[r2SCAN meta-GGA] LiReO4 in P-1, (001) surface, ending in 3 O over Li, from the bulk band edges: electron affinity = 4.0 eV
[HSE06 hybrid DFT] tetragonal BaLa₂ZnS₅(112) in I4/mcm, terminated by a half layer of Zn₂S₂, with S beneath, from the bulk band edges: electron affinity = 3.6 eV